We ran G₀W₀@HSE06 on Fe3MoO6 [R-3] (start: HSE06) and found that its HSE06+G0W0 band gap is 1.08 eV, its G0W0/HSE06 lowest spin-allowed direct bandgap is 1.32 eV, its CBM exchange splitting (G0W0, HSE06 starting point) is 1.85 eV and its splitting between majority- and minority-spin valence band edges in HSE06-based G0W0 is 2.15 eV.
When Ni2Sn3O8 [R-3m] (start: HSE06) is calculated with G₀W₀@HSE06, the HSE06+G0W0 band gap is 4.91 eV, the G0W0/HSE06 lowest spin-allowed direct bandgap is 4.94 eV, the CBM exchange splitting (G0W0, HSE06 starting point) is 0.00 eV and the splitting between majority- and minority-spin valence band edges in HSE06-based G0W0 is 0.03 eV.
We ran G₀W₀@HSE06 on FeMo3O6 [Pc] (start: HSE06) and found that its HSE06+G0W0 band gap is 1.57 eV, its G0W0/HSE06 lowest spin-allowed direct bandgap is 1.61 eV, its CBM exchange splitting (G0W0, HSE06 starting point) is 1.09 eV and its splitting between majority- and minority-spin valence band edges in HSE06-based G0W0 is 0.17 eV.
When MgZn4VO6 [C2/m] (start: HSE06) is calculated with G₀W₀@HSE06, the HSE06+G0W0 band gap is 1.75 eV, the G0W0/HSE06 lowest spin-allowed direct bandgap is 1.78 eV, the CBM exchange splitting (G0W0, HSE06 starting point) is 0.00 eV and the splitting between majority- and minority-spin valence band edges in HSE06-based G0W0 is 0.00 eV.